Calculated properties

HgS8Sb4 (space group C2/c) by revPBE+D3 -> electronic permittivity 13.6 [expt.: electronic permittivity = 7 (livingstonite, 295 K)]
wurtzite ZnO (space group P63mc) by r²SCAN+D3 -> static dielectric constant 9 [expt.: static permittivity = 8.2 (hexagonal)]